{"formula": "rhombohedral HfTi3C2N2", "sg": "#160", "xc": "HSE12", "DOS within ~0.2 eV of EF [states/eV per atom]": 0.234}
{"formula": "orthorhombic Mg2Cd2SeTe3", "sg": "#25", "case": "neutral missing Te atom (site 2 of 2), pure-element reservoirs, 32-atom supercell", "xc": "DFT (PBEsol)", "formation energy [eV]": 2.64}